Calculated properties

## FrWF₆ (C2/c, No. 15)
HSE06 results
calculated E_g: 2.15 eV